{"compound": "a-SiO2 terminated by OH at an areal density of 4.1 nm⁻²", "system": "band of the bend of OH bonded to Si (mixed with the motion of the slab's own bonds; the 2nd highest in wavenumber of 3 such; one mode per cell) at the reacting site after the step O-H* + O-MoCl4* → (O)2MoCl3* + HCl (earlier: MoCl5 binds at O-H and loses Cl as HCl), cell covering 1.5 square nanometres", "method": "r2SCAN+rVV10", "remark": "not checked against measurements; one small patch, and a learned potential made the glass; the product may have lower forms", "infrared band strength per cell for out-of-plane polarisation [km/mol]": 15}